First-principles data

AcBaO6ScZr in C2/m, monoclinic / LDA / formation energy per atom: -3.75 eV/atom
Ba5Ca2Rh3 in Cmc2_1, orthorhombic / r²SCAN / formation energy per atom: -0.21 eV/atom
Zr4Nb4Ni in Cmcm / r²SCAN / formation energy per atom: -0.02 eV/atom
Tc2Y in C2/c, monoclinic / r²SCAN / formation energy per atom: -0.14 eV/atom
Mo2S4Se2Si in P-3m1, trigonal / optB86b-vdW / formation energy per atom: -0.75 eV/atom
RbYHf2O6 in C2/m / r2SCAN0 / formation energy per atom: -3.52 eV/atom
CuZn2GaS4 in I-4 / r²SCAN / formation energy per atom: -0.84 eV/atom
HfNb4Ta2 in I4/mmm, tetragonal / r²SCAN / formation energy per atom: 0.04 eV/atom